DFT results

r2SCAN meta-GGA gives the F-O pair (F off-centre on a vacant Al site and interstitial O) in Al (Fm-3m) (108-site cell, pair separation 2.33 Å, 2 common host neighbours, F with 3 and O with 4 Al neighbours) (remark: not checked against measurements; may include binding to the vacancy beside F; the interaction reaches far, so further shells and periodic images may matter) a binding energy Eb (positive values indicate an attractive interaction) of 0.353 eV.
HSE06+rVV10 on r2SCAN+rVV10 geometries predicts that one Pb atom on free-standing monolayer graphene with three missing atoms forming a trivacancy (remark: the same calculation in r2SCAN+rVV10 missed its lab check) has an E_ads at the most favorable site, referenced to the isolated atom, positive for binding of 4.10 eV, an energy of the transition state for crossing the sheet, with the free atom as zero of -2.63 eV, a ΔE at the most stable site, relative to an adatom on the defect-free sheet of -3.64 eV and an energy difference between the penetration transition state and an adatom on the pristine sheet, positive if the transition state is higher of -2.17 eV.
rev-vdW-DF2 on r2SCAN+rVV10 geometries gives single Ti atom on suspended graphene with a hexavacancy (one C6 ring missing) whose 6 rim atoms are each saturated with one F (remark: the same calculation in r2SCAN+rVV10 missed its lab check; a lower state that displaces an atom of the sheet isn't counted) an E_ads at the most favorable site, referenced to the isolated atom, positive for binding of 2.15 eV and a ΔE at the most stable site, relative to an adatom on the defect-free sheet of -0.39 eV.
rev-vdW-DF2 on r2SCAN+rVV10 geometries predicts that single Rh atom on freestanding 1T-SnS2 monolayer with two S vacancies at nearest sites on opposite faces (remark: the same calculation in r2SCAN+rVV10 missed its lab check) has an E_ads at the most favorable site, referenced to the isolated atom, positive for binding of 6.12 eV, an energy of the transition state for crossing the sheet, with the free atom as zero of -4.11 eV, a ΔE at the most stable site, relative to an adatom on the defect-free sheet of -0.99 eV and an energy difference between the penetration transition state and an adatom on the pristine sheet, positive if the transition state is higher of 1.02 eV.
RPBE on rescaled r2SCAN geometries predicts that the F-H pair (F on Cu's site and interstitial H) in Cu (Fm-3m) (periodic simulation cell of 108 sites) (remark: not checked against measurements) has a binding energy of the lowest-energy configuration found (positive = attractive) of 0.236 eV.
HSE06+rVV10 on r2SCAN+rVV10 geometries predicts that single Na atom on Se-deficient freestanding monolayer 1H-MoSe2, one Se atom removed from the top surface (remark: the same calculation in r2SCAN+rVV10 missed its lab check) has an E_ads at the most favorable site, referenced to the isolated atom, positive for binding of 2.50 eV, an energy of the transition state for crossing the sheet, with the free atom as zero of 3.05 eV, a ΔE at the most stable site, relative to an adatom on the defect-free sheet of -1.34 eV and an energy difference between the penetration transition state and an adatom on the pristine sheet, positive if the transition state is higher of 4.21 eV.
HSE06+rVV10 on r2SCAN+rVV10 geometries gives one Ir atom on free-standing monolayer 1H-MoSe2 with one Se vacancy in the upper face (remark: the same calculation in r2SCAN+rVV10 missed its lab check) an E_ads at the most favorable site, referenced to the isolated atom, positive for binding of 5.65 eV, an energy of the transition state for crossing the sheet, with the free atom as zero of -2.44 eV, a ΔE at the most stable site, relative to an adatom on the defect-free sheet of -2.84 eV and an energy difference between the penetration transition state and an adatom on the pristine sheet, positive if the transition state is higher of 0.36 eV.
rev-vdW-DF2 on r2SCAN+rVV10 geometries gives one In atom on substrate-free graphene with a complex of one C vacancy and 3 N substitutionals on its rim sites (remark: the same calculation in r2SCAN+rVV10 missed its lab check) an E_ads at the most favorable site, referenced to the isolated atom, positive for binding of 3.77 eV, an energy of the transition state for crossing the sheet, with the free atom as zero of 1.52 eV, a ΔE at the most stable site, relative to an adatom on the defect-free sheet of -2.82 eV and an energy difference between the penetration transition state and an adatom on the pristine sheet, positive if the transition state is higher of 2.46 eV.